With GGA-PBE, we obtain for Ti₃SnS₈ [P-4m2] (under 20 GPa) a volumetric strain of -16.21 %.

Calculations on SmAuGa₃ [I-4m2] with r²SCAN yield a D(E) averaged from about 0.2 eV below to about 0.2 eV above EF of 0.864 states/eV per atom, a spin polarization near the Fermi level of 64.72 % and a maximum spin magnetic moment on a single atom of 5.352 Bohr magnetons.

Calculations on FeCoB2 [Pmn21] (+2% biaxial strain in the (001) plane) with GGA-PBE yield a D(E) averaged from about 0.2 eV below to about 0.2 eV above EF of 0.614 states/eV per atom, a spin polarization near the Fermi level of -67.26 % and a maximum spin magnetic moment on a single atom of 1.204 Bohr magnetons.

Calculations on HgZnTe2 [P63mc] with r2SCAN+SOC yield a formation enthalpy of -0.37 eV atom⁻¹.

Calculations on PdFe2Co [P-6m2] with revTPSS yield a D(E) averaged from about 0.2 eV below to about 0.2 eV above EF of 1.258 states/eV per atom, an average electron speed at the Fermi level of 2.309 10⁵ m/s, a spin polarization near the Fermi level of -75.53 % and a maximum spin magnetic moment on a single atom of 2.788 Bohr magnetons.

In the lab, Pb3V2O8 (P21/c) shows a formation enthalpy of -2374 kJ/mol (298 K). With GGA-PBEsol, we obtain for alpha-Pb3V2O8 [C2] a formation enthalpy of -1.96 eV atom⁻¹.

Calculations on α-NaAlO2 [R-3m] (+1% uniaxial strain along [1-100]) with PBE0@PBE yield a calculated min. direct gap of 7.118 eV.

With GGA-PBE, we obtain for CrReO6 [P4/mmm] (at 10 GPa) (remark: doubtful) a minimum distance from Cr to its nearest neighbors of 1.823 Å and a maximum distance from Cr to its first-shell neighbors of 1.828 Å.

With rev-vdW-DF2, we obtain for ordered GeS₀.₅Se₀.₅ [Pmc2₁] a maximum distance from S to its first-shell neighbors of 2.492 Å.

Calculations on W₂MoSi₆ [C2/m] (under biaxial strain of +0.5% in the (001) plane) with GGA-PBEsol yield a lattice parameter a of 12.03 Å, a cell length b of 4.552 Å, a cell parameter along the c axis of 4.515 Å, a mass density of 8.644 g cm⁻³, a nearest-neighbor distance averaged over all atoms of 2.593 Å and a minimum distance from W to its nearest neighbors of 2.604 Å.

With GGA-PBE, we obtain for rhombohedral Sb (under 4.5 GPa) an average electron speed at the Fermi level of 6.924 10⁵ m/s.

Calculations on ordered Hf₀.₅Ti₀.₅N [P4/mmm] (under biaxial strain of +2% in the (001) plane) with GGA-PBE yield a D(E) averaged from about 0.2 eV below to about 0.2 eV above EF of 0.433 states/eV per atom, an average electron speed at the Fermi level of 7.045 10⁵ m/s and an average in-plane stress (tensile positive) of 10.42 GPa.

Calculations on SnGeSi2O8 [Imm2] (at 5 GPa) with GGA-PBEsol yield a harmonic mean of the directional hole effective masses of 1.285 m0.

Calculations on ScAg2 [P6/mmm] (at 3 GPa) with WC yield a D(E) averaged from about 0.2 eV below to about 0.2 eV above EF of 0.938 states/eV per atom and an average electron speed at the Fermi level of 4.096 10⁵ m/s.

With GGA-PBEsol, we obtain for CrTiCN [Pmmm] (sheared by +1.5% between the [010] and [001] axes) a calculated electronic band gap of 0.00 eV.

With PET-OMat-S (machine-learned potential), we obtain for Si [C2/m] (under biaxial strain of +1.6% in the (001) plane) a strain energy of 5.081 meV/atom and an average in-plane stress (tensile positive) of 2.338 GPa.